First-principles data

ceria (CeO₂), carbon-on-oxygen substitution (C_{O}) by DFT (r2SCAN) (remark: this charge state isn't settled) -> local moment on the C atom (charge +1, in its PAW sphere) 0.14 μB